First-principles data

C₁₀H₁₀N₁₂O₂Zn (P2₁/c); r2SCAN+rVV10 shifted to the HSE06 gap; refractive index at long wavelengths 1.80; electronic permittivity 3.24; refractive index at 589 nm 1.85; birefringence at long wavelengths 0.486; birefringence at 589 nm 0.548; Abbe number 22
CuMn₃La₂Ge₄ (P4̄m2); r2SCAN; shear modulus 55.4 GPa; Young's modulus 136 GPa; Poisson ratio 0.23; density 6.84 g/cm³; hydrostatic bulk modulus 83.7 GPa; universal anisotropy index 0.16
Cu₂Ir₄B₃ (Amm2); r2SCAN; mean Bader charge (Ir) -0.30 e; mean Bader charge (Cu) 0.18 e; mean Bader charge (B) 0.28 e
CH₈BLiN₂O (C2/c); r2SCAN+rVV10; electrons per atom (filled shells, N 2p) 4.2; band centre from the valence band top (filled shells, N 2p) -4.63 eV; electrons per atom (filled shells, H 1s) 0.8; band centre from the valence band top (filled shells, H 1s) -3.82 eV